Computed values

Formula & Symmetry & Case & experimental value & Method & Net magnetic moment [μB/atom] \\
\hline
WCrCN & I4̄m2, #119 & - & - & LAK & 0.60 \\
La₂ScV & Pmm2, #25 & on the lattice of La2ScNb & - & LDA & 0.32 \\
ordered MnHg₀.₅Cd₀.₅ & Fm3̄m, #225 & - & - & PBEsol & 0.00 \\
Mn₆InGaC₂ & P4/mmm, #123 & +3% biaxial strain in the (001) plane & - & AM05 & 1.22 \\
VAsCl & Amm2 & -4.5% biaxial strain in the (100) plane & - & PBE+D3(BJ) & 0.01 \\
V₄GaS₈ & F4̄3m, #216 & - & saturation moment per atom 0.062 μB & PBEsol & 0.36 \\
Co2AuGe2 & Pmma & - & - & PBE & 0.03 \\
PbRuO₄ & Cmmm, #65 & - & - & vdW-DF-cx & 0.00 \\